C dangling bond on a top-layer C_Si antisite back-bonded to three C atoms near the polar-face SiO2/4H-SiC interface (model 4), 0.9 Å into the 4H-SiC from interface 1, the Si face, (0001), of 4H-SiC against SiO2, total charge +1, reaction: C-H + H on an anion → bare C + H2 by r²SCAN + harmonic transition-state theory (remark: one path at one site in one model; only H's modes are counted; no tunnelling; the same calculation in HSE06 missed its lab check) => kinetic isotope effect on the reverse rate constant, kH/kD, at 125 °C 2.3, kinetic isotope effect on the reverse rate constant, kH/kD, at 400 °C 2.1
an O vacancy near the interface of amorphous SiO2 on amorphous InGaZnO4 (model 2), 5.4 Å into the amorphous SiO2 from interface 1, total charge +1, reaction: Si-H-Si → Si-Si + H on a nearby anion by r²SCAN + harmonic transition-state theory (remark: one path at one site in one model; the products have a lower arrangement; only H's modes are counted; no tunnelling; not checked against measurements) => kinetic isotope effect on the reverse rate constant, kH/kD, at 125 °C 4.2, kinetic isotope effect on the reverse rate constant, kH/kD, at 400 °C 2.5
oxygen vacancy near the a-HfO2/a-InGaZnO4 interface, 5.7 Å into the amorphous HfO2 from interface 1, total charge +2, reaction: H in the O vacancy + H on a nearby anion → the vacancy + H2 by r²SCAN + harmonic transition-state theory (remark: one path at one site in one model; the products have a lower arrangement; only H's modes are counted; no tunnelling; not checked against measurements) => kinetic isotope effect on the reverse rate constant, kH/kD, at 125 °C 2.6, kinetic isotope effect on the reverse rate constant, kH/kD, at 400 °C 2.2
V_O defect in the vicinity of the interface between HfO2/SiO2 and Si0.75Ge0.25(001) coherently strained to Si, 0.3 Å into the Si0.75Ge0.25 from interface 1, the upper (001) face of Si0.75Ge0.25 against SiO2, total charge +1, reaction: Si-H-Si → Si-Si + H on a nearby anion by r²SCAN + harmonic transition-state theory (remark: one path at one site in one model; the products have a lower arrangement; only H's modes are counted; no tunnelling; not checked against measurements) => kinetic isotope effect on the reverse rate constant, kH/kD, at 125 °C 4.6, kinetic isotope effect on the reverse rate constant, kH/kD, at 400 °C 2.6
Si dangling bond (backed by two Si and one O) near the interface of SiO2 on Si(001) (model 3), 0.7 Å into the Si from interface 2, total charge 0, reaction: Si• + H2O → Si-OH + H by r²SCAN + harmonic transition-state theory (remark: one path at one site in one model; the released atom ends up bonded, not free; an end point may not be fully relaxed; only H's modes are counted, with one too many at the saddle; no tunnelling; not checked against measurements) => kinetic isotope effect on the reverse rate constant, kH/kD, at 125 °C 0.4, kinetic isotope effect on the reverse rate constant, kH/kD, at 400 °C 0.6
an O vacancy near the interface of amorphous Al2O3 on amorphous InGaZnO4, 0.6 Å into the amorphous Al2O3 from interface 1, total charge 0, reaction: the O vacancy + H2 → 2 H on its cations by r²SCAN + harmonic transition-state theory (remark: one path at one site in one model; may include a change elsewhere in the stack; its electrons have left the vacancy; only H's modes are counted, with one too many at the saddle; no tunnelling; not checked against measurements) => kinetic isotope effect on the reverse rate constant, kH/kD, at 125 °C 1.6, kinetic isotope effect on the reverse rate constant, kH/kD, at 400 °C 1.2